Calculated properties

[PBE] Sc2SrSnO6 [R3]: calculated direct gap E_g,dir = 3.240 eV
[SevenNet-l3i5 (machine-learned potential)] HfTi2GeO8 [Pmmm]: average volume per atom = 11 Å³/atom
[PBEsol] ScAlN2 [I-42d]: average volume per atom = 12 Å³/atom
[PET-MAD-S 1.6 (machine-learned potential)] Sr2Hg4CdIn [R-3m], +0.8% uniaxial strain along [1-100]: ΔE vs. the undeformed cell = 0.140 meV per atom, stress along the uniaxial loading direction (positive for tension) = 0.193 GPa
[PBE] MgPt [P213], -1.5% equibiaxial strain in (001): theoretical density = 11.20 g/cm3, average nearest-neighbor distance ⟨d_NN⟩ = 2.661 angstrom, distance from platinum to the closest atom in its first coordination shell = 2.661 angstrom, maximum distance from Pt to its first-shell neighbors = 2.789 angstrom, strain perpendicular to the (001) plane = 1.777 %
[AM05] rocksalt zinc telluride [Fm-3m]: calculated band gap = 0.0 eV; vs lab value: ZnTe (cubic, F-43m): band gap 2.26 eV (300 K)
[PBEsol] Li7TaO6 [R3], +1.5% equibiaxial strain in (0001), other strain components zero: calculated band gap = 4.3 eV
[PBE] PdAu2InSn [P3m1]: average volume per atom = 22 Å³/atom